BaPdBN (space group P4/nmm) (using the CaPdBN cell parameters) was studied in r2SCAN, where its DOS near EF (about ±0.2 eV) equals 0.168 states/eV per atom.

NbHf2Te3SSe2 (space group Cm) was studied in optPBE-vdW, where its DOS near EF (about ±0.2 eV) equals 0.469 states/eV per atom.

BaZnPb2 (space group I4/mmm) (+0.5% [110] uniaxial strain) was studied in r2SCAN, where its DOS near EF (about ±0.2 eV) equals 0.470 states/eV per atom, its E(ε) − E(0) equals -0.113 meV atom⁻¹ and its tension-positive uniaxial stress equals 0.218 GPa.

Within r2SCAN, CaMgTi4O10 (space group Amm2) (remark: doubtful) is found to have a me* of 1.35 m0.

Within MACE-MPA-0 (machine-learned potential), Ti2Cu3 (space group P4/nmm) (+3.6% biaxial strain parallel to (001), zero out-of-plane strain) is found to have an E(ε) − E(0) of 31.60 meV atom⁻¹ and an average in-plane normal stress (+ tensile, − compressive) of 9.352 GPa.

Ca2AlSbO6 (space group Fm-3m) was studied in PBEsol, where its me* equals 0.33 m0.

Within PBEsol, Sc2Sn3 (space group Immm) is found to have an atomic volume of 24 Å3/atom.

NaIn2Br3 (space group C2/c) (C2 order with 56% unlike pairs) was studied in EV93, where its me* equals 0.46 m0.

Hf3TiC2Se2 (space group P-3m1) was studied in PBEsol, where its atomic volume equals 15 Å3/atom.

Within PBEsol, GdOH (space group R-3m) is found to have a harmonic average of the effective mass of holes over crystal directions of 0.790 m0 and a highest spin moment of any atom of 6.776 μB.

Within r2SCAN, BAl4P4As (space group R3m) is found to have a computed band-gap energy of 1.0 eV.

PdPtLiZn (space group I4/mmm) was studied in r2SCAN, where its mass density equals 11.61 g/cm³, its nearest-neighbor distance averaged over all atoms equals 2.579 Å, its unit-cell parameter a equals 4.254 Å, its lattice parameter c equals 11.82 Å and its ⟨dNN⟩ (Li site, 12-fold coordination) equals 2.710 Å.